When AlH$_{3}$ surface species on a NiAl(100) slab with aluminum termination is calculated with r2SCAN+rVV10//rev-vdW-DF2 (remark: the same calculation in rev-vdW-DF2 missed its lab check), the adsorbate binding energy (negative = attractive) is -3.23 eV and the formation energy relative to Al(s) and H$_{2}$(g) is -1.69 eV.